DFT results

Pb5Sn2Se7 [C2/m], (010) surface, 13.4 Å film by MS0 => VBM depth below vacuum 4.3 eV
MoSi4Ti(100) [C2/m], 13.5 Å film by rev-vdW-DF2 => vacuum work function 4.7 eV
AgPd12Y3 [P4/mmm] by r²SCAN => unit-cell parameter a 4.074 Å, c 16.17 Å
Cu2O [Pn-3m], Ga substituting for Cu, 1 in 16 by r²SCAN (remark: doubtful) => relative change in volume per atom 2.116 %
Ga8PAs6Sb [Pm], Bi substituting for As (site 6 of 6), 1 in 12 by GGA-PBEsol => substitutional energy 1.1 eV
Pd2SiY(10-10) [P63/mmc], 11.0 Å film by HSE => vacuum work function 3.4 eV
MgNiO4Pd [Imma] by PBEsol+DMFT => maximum long-time d-shell magnetic moment in the paramagnetic phase 1.855 μB, largest instantaneous d-electron local moment 1.894 μB
AuRu4Sc5(110) [P4/mmm], 4.5 Å film by r2SCAN+SOC (remark: doubtful: it includes the strain energy of another functional's geometry) => surface formation energy 1.8 J/m^2